With the study of adsorption in HSE06+D4 (starting from r2SCAN's structures), we obtain for the (001) face of tetragonal NaNi4As3 (sodium nickel arsenide) (space group P4/mmm, #123) a H adsorption energy (HSE06+D4) of -0.177 eV, an adsorption energy E_ads of CO calculated using HSE06 with the D4 dispersion correction of -0.60 eV and a HSE06+D4 adsorption energy difference ΔE_H* − ΔE_CO* of 0.43 eV.
With the study of adsorption in HSE06+D4 (starting from r2SCAN's structures), we obtain for the (001) face of tetragonal AlTiN2 (aluminum titanium nitride) (space group P4/mmm, #123) (remark: on one of two sides that nearly tie) a H adsorption energy (HSE06+D4) of -0.70 eV, an adsorption energy E_ads of OH calculated using HSE06 with the D4 dispersion correction of -1.80 eV and a HSE06+D4 adsorption energy difference ΔE_H* − ΔE_OH* of 1.09 eV.
With the study of adsorption in HSE06+D4 (starting from r2SCAN's structures), we obtain for the (121) surface of HfPt4 (space group I4/m) a H adsorption energy (HSE06+D4) of -0.79 eV, a S adsorption energy (HSE06+D4) of -2.15 eV and a ΔE_H* − ΔE_S* at the HSE06-D4 level of 1.37 eV.
With the study of adsorption in HSE06+D4 (starting from r2SCAN+rVV10's structures), we obtain for the (0001) face of rhombohedral BaSn2P2 (barium tin phosphide) (space group R-3m, #166) (remark: at this coverage) a H adsorption energy (HSE06+D4) of 0.93 eV.
Calculations on the (10-14) surface of HfZrN2 (space group R-3m) with the study of adsorption in HSE06+D4 (starting from r2SCAN's structures) yield a H adsorption energy (HSE06+D4) of -0.42 eV, a S adsorption energy (HSE06+D4) of -1.70 eV and a ΔE_H* − ΔE_S* at the HSE06-D4 level of 1.28 eV.
Calculations on the (10-14) face of rhombohedral SrHfSb2 (strontium hafnium antimonide) (space group R-3m, #166) with the study of adsorption in HSE06+D4 (starting from r2SCAN's structures) yield a H adsorption energy (HSE06+D4) of 0.48 eV, a S adsorption energy (HSE06+D4) of -1.03 eV and a ΔE_H* − ΔE_S* at the HSE06-D4 level of 1.51 eV.
With the study of adsorption in HSE06+D4 (starting from r2SCAN+rVV10's structures), we obtain for the (11-20) face of trigonal intermetallic Sc3Cu2Ga (space group P-3m1, #164) a H adsorption energy (HSE06+D4) of -1.11 eV.
With the study of adsorption in HSE06+D4 (starting from r2SCAN's structures), we obtain for the (10-10) face of hexagonal SrIn2As2 (strontium indium arsenide) (space group P63/mmc, #194) a H adsorption energy (HSE06+D4) of -0.10 eV.
With the study of adsorption in HSE06+D4 (starting from r2SCAN's structures), we obtain for the (11-22) surface of Nb5Ge3C (space group P63/mcm) a H adsorption energy (HSE06+D4) of -1.09 eV, a N adsorption energy (HSE06+D4) of -1.78 eV and a ΔE_H* − ΔE_N* at the HSE06-D4 level of 0.69 eV.
With the study of adsorption in HSE06+D4 (starting from r2SCAN's structures), we obtain for the (010) face of orthorhombic intermetallic Y3Ni (space group Pnma, #62) a H adsorption energy (HSE06+D4) of -1.31 eV and a HSE06+D4 adsorption energy difference ΔE_H* − ΔE_CO* of 1.80 eV.
With the study of adsorption in HSE06+D4 (starting from r2SCAN's structures), we obtain for the (102) surface of WRh2Zn (space group P4/mmm) a H adsorption energy (HSE06+D4) of -1.06 eV, an adsorption energy E_ads of CO calculated using HSE06 with the D4 dispersion correction of -2.313 eV and a HSE06+D4 adsorption energy difference ΔE_H* − ΔE_CO* of 1.25 eV.
With the study of adsorption in HSE06+D4 (starting from r2SCAN's structures), we obtain for the (001) surface of AuSb2As (space group P4mm) (remark: on one of two sides that nearly tie) a H adsorption energy (HSE06+D4) of 0.36 eV.
With the study of adsorption in HSE06+D4 (starting from r2SCAN's structures), we obtain for the (100) surface of CaNi3Sb2 (space group C2/m) (remark: on one of two sides that nearly tie) a H adsorption energy (HSE06+D4) of -0.49 eV and a HSE06+D4 adsorption energy difference ΔE_H* − ΔE_CH3* of -1.20 eV.
With the study of adsorption in HSE06+D4 (starting from r2SCAN's structures), we obtain for the (101) face of tetragonal Ti5GeSb2 (space group I4/mcm, #140) a H adsorption energy (HSE06+D4) of -1.49 eV, a N adsorption energy (HSE06+D4) of -3.66 eV and a ΔE_H* − ΔE_N* at the HSE06-D4 level of 2.17 eV.
With the study of adsorption in HSE06+D4 (starting from r2SCAN's structures), we obtain for the (10-11) face of AlB2-type tantalum diboride (space group P6/mmm, #191) a H adsorption energy (HSE06+D4) of -0.12 eV.
Calculations on the (110) face of tetragonal Ga2GeTe (space group I-42d, #122) with the study of adsorption in HSE06+D4 (starting from r2SCAN+rVV10's structures) yield a H adsorption energy (HSE06+D4) of 0.13 eV.
Calculations on the (100) face of zircon-type scandium vanadate with the study of adsorption in HSE06+D4 (starting from r2SCAN's structures) yield a H adsorption energy (HSE06+D4) of -0.37 eV.
With the study of adsorption in HSE06+D4 (starting from r2SCAN's structures), we obtain for the (10-12) face of trigonal SmHf2N3 (samarium hafnium nitride) (space group P-3m1, #164) a H adsorption energy (HSE06+D4) of -0.66 eV, a N adsorption energy (HSE06+D4) of 0.28 eV and a ΔE_H* − ΔE_N* at the HSE06-D4 level of -0.94 eV.
Calculations on the (0001) surface of Zr10Ga3Sb3 (space group P-62m) with the study of adsorption in HSE06+D4 (starting from r2SCAN's structures) (remark: on one of two sides that nearly tie) yield a H adsorption energy (HSE06+D4) of -1.82 eV.
Calculations on the (100) surface of AgSbTe (space group C2/m) with the study of adsorption in HSE06+D4 (starting from r2SCAN+rVV10's structures) yield a H adsorption energy (HSE06+D4) of 0.74 eV.
With the study of adsorption in HSE06+D4 (starting from r2SCAN's structures), we obtain for the (10-10) face of hexagonal KMo3Se3 (potassium molybdenum selenide) (space group P63/m, #176) (remark: at this coverage) a H adsorption energy (HSE06+D4) of 0.97 eV, an adsorption energy E_ads of OH calculated using HSE06 with the D4 dispersion correction of 0.44 eV and a HSE06+D4 adsorption energy difference ΔE_H* − ΔE_OH* of 0.53 eV.
Calculations on the (103) face of orthorhombic ScZr2N3 (scandium zirconium nitride) (space group Immm, #71) with the study of adsorption in HSE06+D4 (starting from r2SCAN's structures) yield a H adsorption energy (HSE06+D4) of -0.25 eV, a Cl adsorption energy (HSE06+D4) of -2.49 eV and a ΔE_H* − ΔE_Cl* at the HSE06-D4 level of 2.24 eV.
Calculations on the (110) surface of In2SnSe (space group I-42d) with the study of adsorption in HSE06+D4 (starting from r2SCAN+rVV10's structures) yield a H adsorption energy (HSE06+D4) of 0.48 eV.
With the study of adsorption in HSE06+D4 (starting from r2SCAN's structures), we obtain for the (0001) face of hexagonal Mo2Ga2C (molybdenum gallium carbide) (space group P63/mmc, #194) a H adsorption energy (HSE06+D4) of -0.66 eV, a Cl adsorption energy (HSE06+D4) of -1.76 eV and a ΔE_H* − ΔE_Cl* at the HSE06-D4 level of 1.10 eV.